Simulation summary

[r2SCAN meta-GGA] Si3N4 in No. 159, α-Si3N4-type structure, in tension along [10-10], other stresses relaxed: lowest q = 0 optical-mode frequency at 17.5% tensile strain, with imaginary frequencies reported as negative = 5.55 THz